Computed values

SnPbSi4CGe5 in R3, +2.4% biaxial strain in the (0001) plane, other dimensions held / r²SCAN / average distance from each atom to its closest neighbor 2.295 Å / smallest first-neighbour distance of tin 2.374 Å / d_max from Sn to its first coordination shell 2.612 Å
Sb2 Si1 Zn1 in No. 33 / r²SCAN / mean atomic volume 28 A^3/atom
LuInSn2 in P4/nmm, +4.5% shear strain between [110] and [001] / r2SCAN-L / mean density of states in a window of roughly ±0.2 eV centred on EF 0.463 states/eV per atom
Br2 Ge1 O2 Sn1 in No. 99 / r²SCAN / calculated band gap 0.0 eV
Ti3N2 in R-3c / GGA-PBEsol / formation energy -1.7 eV/atom
Co2 Ti1 Zr1 in No. 225, -2.4% biaxial strain parallel to (111) / EAM (force field) / mean atomic volume 15 A^3/atom
N6 Sc1 Ti5 in No. 12, under 4 GPa pressure / PBEsol+DMFT / calculated band gap 0.0 eV
F4 Ni1 Rb2 in No. 139, two-up, one-down spin sequence / r²SCAN / maximum local spin moment 1.780 μ_B / magnetic energy difference E − E(FM start) 0.008 meV per Ni atom
Al3 Cu1 Mn2 in No. 123 / WC / mean density of states in a window of roughly ±0.2 eV centred on EF 0.502 states/eV per atom / spin polarization near EF -24.30 % / maximum local spin moment 2.128 μ_B
Li2 Se3 Si1 in No. 9 / HSE / calculated band gap 3.6 eV
ZnTe in P42/mnm, +3% shear strain between [110] and [001] / Hartree-Fock / lowest photon energy hν with α ≥ 10 μm⁻¹ 8.471 eV / optical reflectivity at a wavelength of 589 nm 10.85 % / n(589 nm) 1.982 / optical extinction coefficient at a wavelength of 589 nm 0.000 / n(193 nm) 2.274 / optical extinction coefficient at a wavelength of 193 nm 0.000 [measured: ZnTe (F-43m): refractive index 3.1 (300 K, near the band gap, on its long-wavelength side)]
Mn1 Pd6 Zr1 in No. 123, same cell size and shape as TaMnPd6 / PBEsol+SOC / net spin moment 0.5 Bohr magnetons per atom
In2 Se4 Sn1 in No. 166 / r2SCAN+rVV10 (remark: doubtful: two programs disagree under rev-vdW-DF2) / c 38.73 Å
Hf2 S7 Se1 Sn2 in No. 156 / rVV10 / electron band mass 0.54 m_0
Al1 In1 S2 in No. 122 / HSE / calculated smallest direct gap 2.566 eV / hole conductivity effective mass (directional harmonic mean) 0.565 m_0
Al1 Ga4 Ir1 in No. 140 / optB88-vdW (remark: doubtful: the average over energy may be far from the value at the Fermi level itself, and can even change the other way) / mean density of states in a window of roughly ±0.4 eV centred on EF 0.360 states/eV per atom
Hf1 Te6 Ti1 Zr1 in No. 8, under uniaxial strain of +1% in the [010] direction / rev-vdW-DF2 / mean density of states in a window of roughly ±0.2 eV centred on EF 0.372 states/eV per atom / E_strain 0.553 meV per atom / uniaxial stress (+ tensile, − compressive) 0.657 GPa
Nb2MoWPt2Al10 in Fmm2, at 5 GPa / vdW-DF2 / mean atomic volume 16 A^3/atom
Al4PAsSb2 in I-42m / r²SCAN / crystal density 3.747 g/cm3 / average distance from each atom to its closest neighbor 2.503 Å / a-axis length 5.881 Å / c 23.44 Å / average Al-site bond length (4 nearest neighbors) 2.547 Å
Mn3Ni2IrSi6 in C2/m / r2SCAN+rVV10 / formation energy -0.3 eV/atom
ZnCl2, sheet / GGA-PBEsol / average two-dimensional elastic modulus E2D 38.07 N/m
Pd3Se4 in C2/m, -1.5% uniaxial strain along [100], other dimensions held / WC / mean density of states in a window of roughly ±0.2 eV centred on EF 0.459 states/eV per atom
S1 Sn1 Te1 in No. 10 / rVV10 / formation energy -0.2 eV/atom
Mg2 O1 Sc6 in No. 225 / SCAN+rVV10 / mean atomic volume 21 A^3/atom
Bi1 S3 Sc1 Se2 Sn2 in No. 8 / GGA-PBEsol / average Sc-site bond length (6 nearest neighbors) 2.684 Å
GaB3N2P2, sheet / HSEsol (remark: doubtful) / ionisation energy 5.8 eV
C2 Ga2 Nb5 Ti1 in No. 38 / MACE-MPA-0 (machine-learned potential) / formation energy -0.6 eV/atom
downeyite (SeO2), under uniaxial strain of -3.6% in the [100] direction / HSE06+D3(BJ) / calculated band gap 4.9 eV
TaMoFe4 in P-3m1 / PBEsol+DMFT / largest long-lived d-shell local moment in the paramagnetic state 0.797 μ_B / max. instantaneous d moment 2.006 μ_B / m*/m_band 1.893
Cd2 S1 Se2 Zn1 in No. 36 / HLE16 / hole conductivity effective mass (directional harmonic mean) 0.514 m_0
GdCoGe3 in I4mm / GGA-PBEsol / lowest optical-branch frequency at the BZ center (negative for an imaginary mode) 95.54 cm⁻¹
Au1 Mg2 Pt9 in No. 123 / r²SCAN / crystal density 18.02 g/cm3 / average distance from each atom to its closest neighbor 2.767 Å / a-axis length 3.929 Å / c 11.94 Å / average Au-site bond length (12 nearest neighbors) 2.822 Å